DFT results

Within r2SCAN+rVV10, BF3 adsorbed on aminated monoclinic HfO2(001), with 3.8 bridging NH2 and 3.8 bridging OH per nm² (molecular adsorption, coverage 0.95 nm⁻²) (remark: the surface is metastable, as it has a lower form) is found to have a shortest bond from adsorbate F to surface Hf of 2.46 angstrom, a shortest bond from adsorbate B to surface O of 1.46 angstrom, a smallest H-acceptor separation among surface-donated O-H···F hydrogen bonds of 1.67 angstrom and a largest-magnitude change in B-F bond length on adsorption (signed) of 0.135 angstrom.